Calculations on the (11-23) surface of MnBe2Si (R3m) with PBEsol yield a surface energy σ of 1.85 J/m2. With r2SCAN, we obtain for BaGaN(110) (Cmcm, No. 63) a work function of 1.75 eV. With r²SCAN+rVV10, we obtain for AlSiO3 (P-31m, No. 162) a net spin moment of 0.00 μB per atom. Calculations on Mg2ZrO4 (Pbam, No. 55) with HSE06 yield a calculated direct band gap of 5.47 eV and a calculated Eg (with SOC) of 5.47 eV. With RPBE, we obtain for the (0001) surface of HfMn6Ge6 (P6/mmm) a surface energy σ of 1.35 J/m2. With r2SCAN, we obtain for Sc2FeSi2 (C2/m, No. 12) a net spin moment of 0.00 μB per atom. Calculations on CuHg2InS4 (Pmn2_1, No. 31) with HSE06 yield a calculated direct band gap of 0.72 eV and a calculated Eg (with SOC) of 0.72 eV. With r²SCANh, we obtain for SrCu16Cd7Sn8S32 (I-42m) an enthalpy of formation of -0.60 eV/atom. Calculations on CdPdAs4O12 (P-31m, No. 162) with r2SCAN yield a calculated band-gap energy of 1.88 eV. With the study of a defect (r²SCAN+rVV10, along one configuration coordinate), we obtain for a substitutional Pt impurity at the Ag site (PtAg) in Ag2CdSnSeS3 (Cm, No. 8) a full width at half maximum of the defect emission at room temperature of 0.26 eV and a Huang-Rhys factor of the defect of 11.5. Calculations on SrAu2O4(121) (I4_1/a, No. 88) with HSE06, as a correction to r²SCAN+rVV10 (remark: about 0.4 eV more on a face of like energy) yield a HSE06-calculated ionization energy (IE) of 6.83 eV and an E_vac − EC (HSE06) of 3.55 eV. With HSE06, we obtain for Sr4Sn4O11 (P1, No. 1) a calculated direct band gap of 2.20 eV. Calculations on Te4O9(0001) (R-3, No. 148) with r²SCAN+rVV10 yield an electron affinity (semilocal DFT) of 4.06 eV and a semilocal IP of 6.90 eV. Calculations on Ta2Ni3(110) (I4/mmm, No. 139) with r2SCAN yield a surface energy σ of 2.19 J/m2. With r2SCAN, we obtain for SrCa3Pt (Pbcm, No. 57) a net spin moment of 0.00 μB per atom. Calculations on Cs2MnF4 (I4/mmm, No. 139) with r²SCAN+U yield a calculated direct band gap of 4.33 eV and a calculated Eg (with SOC) of 4.25 eV. With r2SCAN, we obtain for a neutral vacancy on the O sublattice (VO) in K3YSi2O7 (P6_3/mcm, No. 193) (O-rich chemical potentials) a formation energy E_f of 5.93 eV. Calculations on D022 NbAl3 (I4/mmm, No. 139) with r²SCAN+rVV10 yield a theoretical density of 4.60 g/cm³, an energy above the convex hull of competing phases of -79 meV per atom, a cohesion energy of 4.98 eV/atom and a density of states at the Fermi energy of 0.13 per eV per atom. As measured, NbAl3 (DO22, I4/mmm) has a density of 4.5 g/cm³ (approximate). Calculations on Ca6HfO8 (Fm-3m, No. 225) with HSE06 yield a volume of 14.5 A^3/atom. With r²SCAN+rVV10, we obtain for K2Hg6Sn (P-3m1, No. 164) a net spin moment of 0.00 μB per atom. Calculations on chalcopyrite AgAlS2 with HSE06 yield a calculated direct band gap of 3.16 eV and a calculated Eg (with SOC) of 3.15 eV. In the lab, it shows a band gap of 3.13 eV (chalcopyrite). With r²SCAN+rVV10, we obtain for Cu2MnSiTe4 (I-42m, No. 121) a calculated direct band gap of 0.86 eV. With r2SCAN, we obtain for Na2In2SiS6 (Cc) a modulus of elasticity in shear of 11 GPa and a Young's modulus (Y) of 28 GPa. With PBEsol, we obtain for the (201) surface of Nb4CoSi (P4/mcc) (no spin) a work function of 4.06 eV. Calculations on Fe6ZnInN2 (Fm-3m, No. 225) with r²SCAN+rVV10 (remark: the magnetic order is undecided) yield a largest atomic magnetic moment of 2.21 Bohr magnetons, a volume magnetization μ0M of 1.40 T, an absolute value of the spin polarization at EF of 79 % and an energy by which FM order is favored over the best competing order of 1 meV per magnetic atom. Calculations on Tb2PdAg (P4/mmm) with r2SCAN yield a volume of 22.6 A^3/atom. With r²SCAN+rVV10, we obtain for Hf2MoIn (Fm-3m, No. 225) a theoretical density of 12.09 g/cm³, an energy above the convex hull of competing phases of 117 meV per atom, a cohesion energy of 5.67 eV/atom and a density of states at the Fermi energy of 0.52 per eV per atom. With r2SCAN, we obtain for Ca3Al2O6 (R3c) a theoretical density of 3.02 g/cm³, an energy above the convex hull of competing phases of 40 meV per atom and a cohesion energy of 6.02 eV/atom. In experiments on Ca3Al2O6 (β, Pa-3), the density is 3.04 g/cm³. Calculations on a neutral vacancy on the O sublattice (VO) in Sr2NiIrO6 (I4/m, No. 87) with r2SCAN yield a total magnetic moment change ΔM upon vacancy formation of 0.56 Bohr magnetons. Calculations on Ba3OTe2 (Pnma, No. 62) (start: r²SCAN) with G₀W₀@r²SCAN yield a min. Eg^dir (G0W0, r2SCAN start) of 3.25 eV and an Eg,dir − Eg (G0W0 on r2SCAN) of 0.00 eV. Calculations on Mg2V2O7 (C2/c) with DD-r²SCANH yield a calculated band-gap energy of 6.23 eV. With r2SCAN, we obtain for Ta8Sn (C2/m, No. 12) a theoretical density of 15.73 g/cm³, an energy above the convex hull of competing phases of 66 meV per atom, a cohesion energy of 7.44 eV/atom and a density of states at the Fermi energy of 0.83 per eV per atom.